First-principles data

crystal	functional	result
As dopant in Al10Ga26N36	HSE06 configuration-coordinate curves (equal parabolas), with PBE+U band edges corrected to HSE06	capture barrier for holes 0.118 eV
Hg–S complex in Ga32In4N36	VASP (PBE+U)	capture barrier for holes 0.0151 eV; luminescence photon energy 1.94 eV; rate coefficient for radiative electron capture 1.93 10⁻¹³ cm³/s
Ca–S complex in Ga32In4N36	HSE06 configuration-coordinate curves (equal parabolas), with PBE+U band edges corrected to HSE06	capture barrier for holes 0.0206 eV
Mg dopant in Al8Ga28N36	HSE06 configuration-coordinate curves (equal parabolas), with PBE+U band edges corrected to HSE06	capture barrier for holes 0.0205 eV
As dopant in Al4Ga32N36	HSE06 configuration-coordinate curves (equal parabolas), with PBE+U band edges corrected to HSE06	capture barrier for holes 0.0705 eV